First-principles data

| formula | case | method | remark | result |
|---|---|---|---|---|
| ZrCl4/r-TiO2(110) (clean) | coverage 0.87 per nm², intact | r²SCAN+rVV10 | at best metastable, as a reacted form is lower in r2SCAN+rVV10 | net Bader charge on the adsorbate 0.04 e; vacuum level shift on adsorption 1.12 eV |
| a-InGaZnO4 cooled at a rate of 270 × 10¹² K/s | O atom (bonded to 2 In and 2 Zn; 2.66 Å from the defect) at interstitial H (charge -1; as a hydroxyl; nearest metals Zn at 2.6 Å, In at 2.7 Å, In at 2.7 Å, In at 2.7 Å and In at 2.9 Å) | HSE06 on r²SCAN geometries | such values missed their lab check; a learned potential made the glass; it may ionize in a larger cell; metals trap two of the electrons, and in HSE06 such forms are almost never as stable as charge +1 | quadrupole coupling C_Q of ¹⁷O -1.05 MHz |